We ran optB88-vdW on MnCoSi2 [C2/m, monoclinic] and found that its density of states within about 0.4 eV of the Fermi level is 0.367 states/eV per atom.

When a neutral fluorine vacancy defect in BaV2F6 [P-31m, trigonal] (relative to the pure elements, supercell of 27 atoms) is calculated with r2SCAN (remark: not the ground state), the formation energy is 6.1 eV.

When Cu2Al2STe3 [C2, monoclinic] is calculated with rMS-RPBEl, the calculated band gap is 1.3 eV.

We ran HSE06 on MgZn6Ga2 (010) [Immm, orthorhombic] (14.9-Å-thick slab) and found that its work function is 4.2 eV.

We ran r2SCAN on SrPdSb (100) [I41md, tetragonal] (9.0-Å-thick slab) and found that its density of states within about 0.2 eV of the Fermi level is 0.613 states/eV per atom.

We ran BEEF-vdW on sigma-dinickel diphosphate (010) [P21/c, monoclinic] (14.7-Å-thick slab) (remark: not the ground state) and found that its net magnetic moment is 0.4 μB/atom.

When TiSnS4 [C2/m, monoclinic] is calculated with HSE06+D3(BJ), the calculated band gap is 0.5 eV.

We ran HSE06 on S substituting for N in SrTaNO2 [I4cm] (1 in 8) and found that its calculated widest gap near the Fermi level is 2.574 eV and its calculated gap between filled and empty levels is 0.000 eV. Experiment gives undoped SrTaNO2 (I4/mcm) a band gap of 2.1 eV.